Calculated properties

* bare ZrO2(001) (monoclinic, rearranged, 11.2 HBr adsorbed per nm²), 1.07 nm² supercell: HSE06//r²SCAN+rVV10 (remark: a rebuilt layer, which a real surface needn't reach) highest occupied level of the slab's upper half (relative to vacuum) -8.12 eV, lowest unoccupied level of the slab's upper half (relative to vacuum) -4.14 eV
* SiO2(0001) (α-quartz, 9.7 F per nm²) after adsorbing 4.2 HF per nm², 1.44 nm² supercell: r²SCAN+rVV10 (remark: a rebuilt layer, which a real surface needn't reach) highest occupied level of the slab's upper half (relative to vacuum) -9.45 eV, lowest unoccupied level of the slab's upper half (relative to vacuum) -2.14 eV
* pristine (2×2) adatom–rest-atom Si(111) slab after HF adsorption at 0.7 per nm², 1.53 nm² supercell: HSE06//r²SCAN+rVV10 (remark: a rebuilt layer, which a real surface needn't reach; r2SCAN+rVV10 missed its lab check on level shifts) highest occupied level of the slab's upper half (relative to vacuum) -4.90 eV, lowest unoccupied level of the slab's upper half (relative to vacuum) -4.36 eV
* 4H-SiC(0001), with one H on each top Si atom, after adsorbing 6.1 HCl per nm², 0.98 nm² cell: r²SCAN+rVV10 (remark: a rebuilt layer, which a real surface needn't reach; on the hexagonally stacked one of this polytype's two terraces; this method missed its lab check on level shifts) highest occupied level of the slab's upper half (relative to vacuum) -7.03 eV, lowest unoccupied level of the slab's upper half (relative to vacuum) -3.83 eV